Calculated properties

Task: estimate the derived from HSE06, and from the Bethe-Salpeter equation (on r2SCAN's bands, from G0W0's gap), with any spin-orbit correction result for Sc2Si2O7 in P43212 (gap: G0W0).
Answer: first bright exciton energy with spin-orbit correction 6.69 eV

Task: estimate the derived from HSE06, and from the Bethe-Salpeter equation (on r2SCAN's bands, from G0W0's gap), with any spin-orbit correction result for MoO3 in P4mm (gap: G0W0).
Answer: first bright exciton energy with spin-orbit correction 1.66 eV